an O vacancy near the interface of SiO2 on Si(110) (0.6 Å into the amorphous SiO2 from interface 2, at a site bonded to 2 Si) was studied in r2SCAN (remark: one site in one model; one charge is only metastable; not converged with the cell's size; the same calculation in HSE06 missed its lab check), where its transition level above valence band of Si (+2/+1) equals -0.21 eV and its transition level above valence band of Si (+2/0) equals -1.46 eV.